monolayer of MoS2, recoil ejection of S from the surface, kick along the outward normal to the S atom, which has 3 S-Mo bonds to the surface and is outermost, 1.40 nm² cell at 0 K, one trajectory after a recoil of 6.535 eV
functional: r2SCAN molecular dynamics
kinetic energy of the sulfur atom's motion normal to the surface at 8.77 fs into the trajectory: 5.13 eV
kinetic energy of the sulfur atom's motion normal to the surface at 19.62 fs into the trajectory: 2.90 eV
kinetic energy of the sulfur atom's motion normal to the surface at 35.22 fs into the trajectory: 1.08 eV
kinetic energy of the sulfur atom's motion normal to the surface at 55.25 fs into the trajectory: 0.63 eV
kinetic energy of the sulfur atom's motion normal to the surface at 84.97 fs into the trajectory: 0.43 eV

gas-phase reaction [GaBr]2 → 2 GaBr
functional: ωB97M-V//PBE0-D3(BJ)
heat of dissociation at 298 K: 60.1 kJ mol⁻¹
Gibbs energy change on reaction at 298 K and 1 bar: 22 kJ mol⁻¹
Gibbs energy change on reaction at 500 K and 1 bar: -6 kJ mol⁻¹
Gibbs energy change on reaction at 700 K and 1 bar: -34 kJ mol⁻¹

amorphous HfO2 with 6.7 OH per nm², (cyclopentadienyl)tris(dimethylamido)hafnium adsorbed on a full inhibitor layer of ethanol (bound by EtOH + OH* → C2H5O* + H2O; 5.9 per nm²), less one molecule per cell,, 1.19 nm² cell
functional: r2SCAN+rVV10
remark: one patch of a glass that a learned potential made
nearest molecule-to-inhibitor H-H distance: 2.16 Å
z(Hf, precursor) − z(top heavy atom, undisturbed layer): 0.7 Å
Bader charge of the adsorbate: 0.01 e

cubic molybdenum (Mo) [Im-3m, cubic], kink in a ledge lying along [001] on the (110) surface plane, from the unreconstructed (14 7 -1) vicinal surface, kink spacing 10.9 Å, terrace width 6.6 Å
functional: DFT (PBEsol)
reduction in kink energy due to relaxation: 52 meV
broken-bond count per kink (kinked minus straight step, neighbour cut-off 3.25 Å): 1

Ga dangling bond (backed by three N) with added O near the interface of SiO2 on the polar faces of GaN, 0.6 Å inside GaN from interface 1, SiO2/GaN on the (0001) Ga face
functional: TASK
remark: one site in one model; shallow levels aren't counted; a lower structure may be missing; the passivant also bonds to other atoms; a nearby site is lower; a lower state of another sort isn't counted
preferred charge state in the p-type limit (Fermi level at the GaN VBM): 1 e
favored charge state under n-type-limit conditions, EF = EC of GaN: -1 e

Σ11 (995)/(-3 -3 13)[1-10] asymmetric tilt grain boundary in fcc Ir
functional: LAK + Landauer transport
remark: the same calculation in r2SCAN missed its lab check
AR: 0.549 fΩ m²
average reflection probability R for electrons incident from the (995) grain: 50.6 %
average reflection probability R for electrons incident from the (-3 -3 13) grain: 53.0 %
area-normalized Landauer conductance: 0.9434 ×10¹⁵ S/m²

intralayer interstitial C in free-standing monolayer WS2 (2H phase)
functional: r2SCAN+rVV10
remark: a further charge may be stable
equilibrium charge state at midgap: 0.00 e

HCOOH(a) → COOH(a) + H(a) on the W(110) facet
functional: harmonic transition-state theory on optB88-vdW//rev-vdW-DF2
remark: the same calculation in rev-vdW-DF2 missed its lab check on barriers
log₁₀ of the forward rate constant kf (s⁻¹) at 200 °C: 8.6
log₁₀ of the forward rate constant kf (s⁻¹) at 300 °C: 9.5
log₁₀ of the forward rate constant kf (s⁻¹) at 400 °C: 10.2
log10 of the site-normalized backward rate constant in s⁻¹ at unit coverages, 300 °C: 5.0
common logarithm of the reaction probability per molecule striking the surface from the gas at 300 °C: 0.0

initially bare (10-10) surface of wurtzite ZnO, with 4.5 nm⁻² O each replaced by 2 Br, reaction O(surface) + Br2(g) → 2 Br(surface) + 1/2 O2(g), in-plane supercell area: 1.34 nm2
functional: HSE06//r2SCAN+rVV10
remark: not checked against measurements; a rebuilt layer, which a real surface needn't reach
average reaction energy from zero to this coverage: -0.75 eV

Ni(111) with an adlayer of B atoms, periodic surface cell of 0.85 square nanometres
functional: rev-vdW-DF2
remark: the surface itself rearranges
work function at a coverage of 7.1 per nm²: 4.89 eV
average Bader charge per adsorbate at a coverage of 7.1 nm⁻²: -0.08 e

aqueous-phase scission of the germanium–tin bond in GeH3-SnH3 (a molecular model for GeSn) by HF, direct mechanism with no adduct intermediate, 3 additional explicit waters, etchant concentration 1 mol/L
functional: ωB97M-V/C-PCM//B3LYP-D4
remark: this method missed its lab check
Gibbs free energy of activation ΔG‡ at 25 °C for the greatest climb from the reactants or any previously reached minimum: 154.3 kJ mol⁻¹
base-10 logarithm of the per-bond Eyring rate in s⁻¹ at 25 °C and an etchant concentration of 1 mol L⁻¹: -14.2

α-quartz silica, F_O-Zr_Si, C1 geometry, q = +1
functional: DFT (r2SCAN)
d(F–Si) at the defect: 1.581 Å
total magnetic moment (spin contribution): 0 μ_B

a-SiBCN containing 8 at.% H (Si28B24N54C8H10 cell), reaction Si-C + H2 → Si-H + H-C of one molecule with one Si-C bond, single typical site: bond length 1.9 Å, Si under attack with 2 N and 2 C neighbors, departing C with 2 B and 2 Si neighbors and angles to the bond of 95°, 115° and 130°
functional: rev-vdW-DF2 on r2SCAN+rVV10 geometries
remark: barely checked against measurements; the glass is a bond-switching model; other bonds change too; this glass's gap and easiest reactions may be those of defects; probably about 0.2 eV too low, to judge by coupled cluster on molecules
ΔE‡ (relative to the separated gas molecule and glass): 2.98 eV
activation energy Ea from the lowest-energy pre-reaction state at the bond: 0.92 eV

amorphous In-Zn-O with In:Zn = 1:3, Zn atom (bonded to 4 O; 3.82 Å from the defect) at an O vacancy holding one H (charge +1; as H on metal; the missing O was bonded to 1 In and 3 Zn; nearest metals Zn at 1.7 Å, In at 2.1 Å, Zn at 2.2 Å, Zn at 2.5 Å and Zn at 3.1 Å)
functional: DFT (r2SCAN)
remark: not checked against measurements; a learned potential made the glass; without the cell's charged background, about 0.2 eV higher per unit of positive charge; with the core hole its sign may differ
initial-state Zn 1s binding energy relative to the average for zinc in the defect-free film: 0.06 eV
Zn 1s binding energy shift without final-state effects, relative to the same atom in the absence of the defect: 0.32 eV

the aqueous conversion of [Cr(C2H4O7P2)(H2O)4]⁻ (octahedral, quartet, ligand bound by 2 phosphoryl O, protonated at alcohol O) to [Cr(C2H5O7P2)(OH)(H2O)3]⁻ (octahedral, quartet, ligand bound by 2 phosphoryl O, protonated at alcohol O and phosphoryl O), balanced by liquid water; ligand, in any protonation state: 1-hydroxyethane-1,1-diphosphonate
functional: LC-ωPBE-D3(BJ)/SMD//B3LYP-D4 with no outer waters
remark: not checked against measurements
standard free energy change ΔG° at 25 °C: -6.3 kJ mol⁻¹

gaseous tBuCl⁻, doublet, in loosely held pieces, anion of: tert-butyl chloride
functional: ωB97X-D3(BJ)
zero-point energy: 3.212 eV